Calculated properties

At the r2SCAN+SOC level, a neutral La vacancy in LaMnRuP2 in I-4m2 (25-atom cell, from the pure elements) (remark: doubtful: it includes the strain energy of another functional's geometry) shows a defect formation enthalpy ΔHf of 4.10 eV.

According to PET-MAD-S 1.6 (machine-learned potential), a neutral Zr-on-Pt antisite defect (Zr_Pt) (next to 4 Pt, 7 Zn and 1 Zr) in Zn5Pt6Zr in No. 12 (36-atom supercell, elemental reference states) has a defect formation enthalpy ΔHf of 1.01 eV.

At the DFT (PBEsol) level, V4MgCaO10 in No. 38 (remark: doubtful) shows a CBM effective mass of 2.50 m₀.

At the HSE12 level, a Zn atom occupying a Co lattice site (Zn_Co) in double perovskite NbCoSr2O6 in No. 225 (1/4 substitution) (remark: doubtful: the run may have ended in a false, metastable or unconverged electronic or spin state) shows a computed largest gap near EF of 2.928 eV, a computed energy separation between the highest filled and lowest empty states of 0.000 eV, a total magnetic moment per cell of 1 Bohr magnetons and a maximum local spin moment of 0.091 Bohr magnetons.

According to r2SCAN+rVV10, the (100) surface of VNiGe in P21/m (10.9 Å film) has a work function φ of 4.37 eV.

At the HSE06 hybrid DFT level, SrBaPo2 in No. 123 shows an atomic volume of 43.3 Å^3/atom.

At the HSE06 hybrid DFT level, a neutral C interstitial in Zr4AlC3 in P63/mmc (48-atom cell) shows a density of states within about 0.4 eV of the Fermi energy of 0.188 states/eV per atom.

According to SevenNet-l3i5 (machine-learned potential), In4Rh3La in No. 229 (remark: doubtful: the cell and its end members may not have kept one structure) has a mixing energy relative to RhIn and LaIn in the Pm-3m structure of 342.4 meV/atom.

According to DFT (PBEsol), the alpha-TeVO4 (001) surface in No. 14 (18.1 Å thick layer) has a specific surface energy of 0.54 J/m^2.

At the r2SCAN-L level, VPt3S4Se4 in Pm shows a maximum local spin moment of 1.189 Bohr magnetons.

According to HSE06 hybrid DFT, the (11-20) surface of TaMoN in R3m (7.4 Å film) has a density of states within about 0.2 eV of the Fermi energy of 0.411 states/eV per atom.

According to DFT (PBEsol), the NiMoAs (10-10) surface in No. 189 (20.6 Å thick layer) has a specific surface energy of 2.05 J/m^2.

At the SevenNet-l3i5 (machine-learned potential) level, a N atom occupying an O lattice site (N_O) (next to 2 Ir) in Ir2Ca2O7 in No. 141 (1/28 substitution) shows a substitution energy of 2.93 eV.

At the optPBE-vdW level, In4Cu4Se5S3 in No. 44 shows a power reflection coefficient at 589 nm of 27.29 %, a n at 589 nm of 2.825, an imaginary part of the refractive index at 589 nm of 0.954, a n at 193 nm of 1.993 and an imaginary part of the refractive index at 193 nm of 1.797.

At the DFT (PBEsol) level, a Sr atom occupying a W lattice site (Sr_W) in δ-tungsten mononitride in No. 187 (1/18 substitution) shows a density of states within about 0.4 eV of the Fermi energy of 0.398 states/eV per atom.

At the DFT (PBEsol) level, Sn4Y3 in No. 63 shows a density of states within about 0.4 eV of the Fermi energy of 0.401 states/eV per atom.

At the HSE06 hybrid DFT level, the MoW4Nb5 (110) surface in No. 123 (6.8 Å thick layer) (remark: doubtful: it includes the strain energy of another functional's geometry) shows a specific surface energy of 3.12 J/m^2.

At the rVV10 level, HfTeHI in No. 160 shows an atomic volume of 23.3 Å^3/atom.

At the mBEEF level, ZnNiY2 in No. 123 (remark: doubtful: it includes the strain energy of another functional's geometry) shows an E_f of -0.40 eV atom⁻¹.

At the HSE06 hybrid DFT level, a neutral vacant Si site (Va_Si) in Mo2CSi in No. 187 (36-atom supercell, elemental reference states) (remark: doubtful: it includes the strain energy of another functional's geometry) shows a defect formation enthalpy ΔHf of 1.91 eV.

According to DFT (PBEsol), double perovskite NbEuBa2O6 in No. 87 has a density of states within about 0.4 eV of the Fermi energy of 0.657 states/eV per atom, a spin polarization near EF of 100 % and a maximum local spin moment of 6.004 Bohr magnetons.

At the DFT (PBEsol) level, the Zn5STe4 (100) surface in No. 44 (8.4 Å thick layer) shows an electron affinity (EA) of 3.41 eV.

At the N12 level, Al2NiCo5 in No. 38 shows a density of states within about 0.4 eV of the Fermi energy of 1.306 states/eV per atom, a spin polarization near EF of -54.77 % and a maximum local spin moment of 1.209 Bohr magnetons.

According to rev-vdW-DF2, GaSeF in No. 58 has a CBM effective mass of 0.25 m₀.